Calculated properties

According to LAK on r²SCAN geometries, an O atom (bonded to 2 In, 1 Ga and 1 Zn; 3.28 Å from the defect) at an O vacancy holding one H (charge -1; as H on metal; the missing O was bonded to 3 In and 1 Ga; nearest metals Ga at 2.0 Å, In at 2.2 Å, In at 2.3 Å, In at 2.7 Å and In at 3.0 Å) in a-InGaZnO4 (low density, 5.53 g/cc) (remark: such values missed their lab check; a learned potential made the glass; metals trap two of the electrons, and in HSE06 such forms are almost never as stable as charge +1) has a quadrupole coupling C_Q of ¹⁷O of 2.80 MHz.